Relaxed structures from a DFT study of these cases:
- bis(ethylbenzene)molybdenum adsorbed on α-cristobalite SiO2(101) with 4.9 Si-H per nm²
- the reaction Si-H* + Mo(PhEt)2 → Si-Mo(PhEt)(PhEt·H)* (Mo(PhEt)2 = bis(ethylbenzene)molybdenum) on α-cristobalite SiO2(101) with 4.9 Si-H per nm²
- the reaction Mo(PhEt)2 → Mo(PhEt)* + PhEt (Mo(PhEt)2 = bis(ethylbenzene)molybdenum) on α-cristobalite SiO2(101) with 4.9 Si-H per nm²

They can include metastable forms and reference structures, such as a clean host or a free molecule. Learned potentials proposed many of the starting structures, and made any amorphous part.

A slab (C16H36MoO56Si32), relaxed in r2SCAN+rVV10 with the first 40 atoms held:
141
Lattice="12.8567 0 0 -2.0524 12.6918 0 0 0 30" pbc="T T F"
H 7.08 2.814 6
H 3.353 5.987 6
H -0.375 9.16 6
H 8.755 12.333 6
H 1.73 0.184 6.474
H 10.859 3.357 6.474
H 7.132 6.53 6.474
H 3.405 9.703 6.474
O 5.86 1.102 7.332
O 2.133 4.275 7.332
O 11.262 7.448 7.332
O 7.535 10.621 7.332
Si 6.589 2.542 7.355
Si 2.862 5.715 7.355
Si -0.866 8.888 7.355
Si 8.264 12.061 7.355
Si 2.254 0.294 7.843
O 9.266 0.518 7.774
Si 11.383 3.467 7.843
O 5.539 3.691 7.774
Si 7.656 6.64 7.843
O 1.812 6.864 7.774
Si 3.929 9.813 7.843
O 10.942 10.037 7.774
O 0 2.816 7.898
O 9.129 5.989 7.898
O 5.402 9.162 7.898
O 1.675 12.335 7.898
Si 5.232 0.017 8.345
O 2.383 1.84 8.29
Si 1.505 3.19 8.345
O 11.512 5.013 8.29
Si 10.634 6.363 8.345
O 7.785 8.186 8.29
Si 6.907 9.536 8.345
O 4.058 11.358 8.29
O 7.806 2.577 8.414
O 4.078 5.75 8.414
O 0.351 8.923 8.414
O 9.48 12.096 8.414
Si 5.376 4.893 8.843
Si 1.65 8.067 8.841
Si 10.779 11.242 8.839
Si 9.109 1.716 8.855
O 10.404 2.682 8.864
O 6.681 5.846 8.867
O 2.954 9.021 8.864
O -0.771 12.191 8.863
O 5.289 0.668 9.825
O 10.673 7.043 9.805
O 6.953 10.176 9.829
O 1.449 3.72 9.878
O 8.965 1.12 10.349
O 5.157 4.315 10.335
O 1.469 7.467 10.328
O 10.576 10.629 10.311
Si 4.74 0.421 11.318
O 9.486 5.275 11.295
Si 10.138 6.75 11.29
O 5.67 8.487 11.343
Si 6.418 9.918 11.325
O 1.91 11.7 11.321
Si 1.022 3.561 11.434
O 3.72 1.598 11.737
O 9.02 7.832 11.716
O 5.381 11.078 11.747
Si 9.598 1.28 11.838
O 0.325 2.165 11.804
O 7.314 3.831 11.77
Si 5.84 4.478 11.79
O 0.032 4.793 11.825
Si 2.115 7.68 11.793
O -0.162 10.13 11.832
Si -1.641 10.798 11.782
O 3.567 6.985 11.888
O 11.067 0.662 11.966
O 9.679 2.847 12.249
O 5.98 6.029 12.225
O 2.289 9.246 12.154
O 2.36 3.755 12.342
Si 8.802 4.197 12.286
O 11.367 6.88 12.325
Si 5.075 7.364 12.341
Si 1.331 10.546 12.29
O -1.507 12.323 12.252
O 5.952 0.436 12.389
O 7.638 9.948 12.39
Si 12.516 0.95 12.751
Si 3.582 2.805 12.809
Si -0.191 6.053 12.825
Si 8.926 9.044 12.792
O 10.266 9.941 12.778
Si 5.214 12.282 12.822
O 8.574 0.535 12.856
O 4.936 3.69 12.871
O 1.122 6.996 12.865
H 11.752 3.373 13.374
H 8.769 4.736 13.656
H 5.108 7.853 13.729
H 1.354 11.004 13.689
H 3.333 2.277 14.16
H -0.454 5.656 14.206
H 8.74 8.524 14.152
H 5.011 11.748 14.176
H 9.027 11.358 14.297
C 11.901 3.145 14.416
H 1.108 3.784 14.355
H -1.3 11.306 14.401
H 9.804 2.79 14.89
C 0.386 3.388 15.067
C 9.557 11.78 15.135
C -1.869 11.728 15.213
H 0.712 12.496 15.233
H 0.922 2.378 15.347
C 10.803 2.949 15.271
Mo 12.253 1.189 15.364
H 1.378 5.893 15.756
H 7.748 12.327 16.207
C 8.828 12.322 16.224
C -1.158 12.377 16.235
H 0.583 10.22 16.274
C 0.342 12.376 16.254
C 0.32 4.168 16.358
C 11.147 2.874 16.64
H 2.354 4.707 16.568
C 1.37 5.197 16.606
H 2.746 0.549 16.824
C 0.901 11.087 16.857
H 1.992 11.105 16.868
C 12.165 3.815 17.153
C 11.595 0.161 17.327
C 0.149 0.284 17.296
H 10.369 2.575 17.331
C 1.224 5.969 17.906
H 0.274 6.505 17.937
H 0.55 10.948 17.882
H 2.027 6.7 18.013
H 11.054 0.608 18.147
H 0.667 0.804 18.09
H 12.007 4.256 18.131
H 1.262 5.301 18.769

A slab (C16H36MoO56Si32), relaxed in r2SCAN+rVV10 with the first 40 atoms held:
141
Lattice="12.8567 0 0 -2.0524 12.6918 0 0 0 30" pbc="T T F"
H 7.08 2.814 6
H 3.353 5.987 6
H -0.375 9.16 6
H 8.755 12.333 6
H 1.73 0.184 6.474
H 10.859 3.357 6.474
H 7.132 6.53 6.474
H 3.405 9.703 6.474
O 5.86 1.102 7.332
O 2.133 4.275 7.332
O 11.262 7.448 7.332
O 7.535 10.621 7.332
Si 6.589 2.542 7.355
Si 2.862 5.715 7.355
Si -0.866 8.888 7.355
Si 8.264 12.061 7.355
Si 2.254 0.295 7.843
O 9.267 0.518 7.774
Si 11.383 3.467 7.843
O 5.539 3.691 7.774
Si 7.656 6.64 7.843
O 1.812 6.864 7.774
Si 3.929 9.813 7.843
O 10.941 10.037 7.774
O 0 2.816 7.898
O 9.129 5.989 7.898
O 5.402 9.162 7.898
O 1.675 12.335 7.898
Si 5.232 0.017 8.345
O 2.383 1.84 8.29
Si 1.505 3.19 8.345
O 11.512 5.013 8.29
Si 10.634 6.363 8.345
O 7.785 8.186 8.29
Si 6.907 9.536 8.345
O 4.058 11.358 8.29
O 7.806 2.577 8.414
O 4.078 5.75 8.414
O 0.351 8.923 8.414
O 9.481 12.096 8.414
Si 9.104 1.72 8.844
Si 5.376 4.892 8.846
Si 1.649 8.065 8.845
Si 10.779 11.239 8.844
O 10.409 2.673 8.865
O 6.68 5.846 8.865
O 2.953 9.02 8.865
O -0.773 12.192 8.865
O 5.259 0.644 9.834
O 1.54 3.818 9.835
O 10.662 6.988 9.836
O 6.941 10.156 9.838
O 8.9 1.129 10.33
O 5.171 4.298 10.332
O 1.447 7.47 10.329
O 10.573 10.647 10.329
Si 4.701 0.355 11.319
O 0.252 2.077 11.297
Si 0.979 3.521 11.318
O 9.364 5.247 11.295
Si 10.097 6.689 11.318
O 5.641 8.424 11.314
Si 6.38 9.862 11.321
O 1.917 11.607 11.32
O 3.651 1.504 11.743
O -0.076 4.665 11.743
O 9.042 7.833 11.747
O 5.32 11.008 11.733
Si 9.509 1.263 11.82
Si 5.777 4.437 11.823
Si 2.05 7.609 11.822
Si -1.676 10.777 11.82
O 10.984 0.611 11.884
O 7.245 3.769 11.898
O 3.519 6.946 11.9
O -0.202 10.122 11.886
Si 12.493 0.995 12.336
O 9.638 2.81 12.277
Si 8.753 4.167 12.339
O 5.921 5.985 12.267
Si 5.029 7.333 12.344
O 2.195 9.159 12.263
Si 1.303 10.508 12.342
O -1.541 12.324 12.277
O 5.913 0.394 12.388
O 2.18 3.555 12.401
O 11.301 6.714 12.397
O 7.582 9.896 12.403
O 8.528 0.46 12.817
Si 3.49 2.702 12.829
O 4.794 3.659 12.839
Si -0.241 5.868 12.824
O 1.06 6.831 12.829
Si 8.891 9.034 12.833
O 10.204 9.978 12.82
Si 5.16 12.213 12.809
H 12.532 1.541 13.7
H 8.792 4.716 13.701
H 5.066 7.866 13.715
H 1.334 11.034 13.715
H 8.974 11.984 14.146
H 3.306 2.165 14.181
H -0.42 5.334 14.179
H 8.708 8.503 14.187
H 4.95 11.681 14.159
H 8.37 2.101 14.726
H 10.704 2.991 14.794
H 6.867 11.092 15.104
C 8.889 11.862 15.218
C 8.878 2.217 15.676
C 10.202 2.719 15.715
H -1.968 12.591 15.662
H 5.973 3.146 15.842
C 7.686 11.354 15.763
H 6.643 0.733 15.938
C 9.966 12.198 16.074
Mo 10.176 0.677 16.746
H 4.763 2.195 16.71
C 5.795 2.549 16.74
H 6.447 8.682 16.743
C 6.777 1.378 16.813
C 8.204 1.843 16.869
C 10.875 2.84 16.953
H 11.898 3.197 16.983
H 5.414 10.944 17.104
C 7.525 11.198 17.163
C 9.824 12.038 17.472
H 5.907 3.206 17.604
H 6.563 0.764 17.693
C 6.305 9.084 17.748
C 6.258 10.613 17.717
C 8.609 11.547 18.012
C 8.887 1.979 18.104
H 10.639 12.31 18.134
C 10.218 2.465 18.15
H 5.38 8.669 18.153
H 7.135 8.733 18.364
H 6.091 11.003 18.725
H 8.39 1.679 19.021
H 10.735 2.539 19.1
H 8.499 11.442 19.086
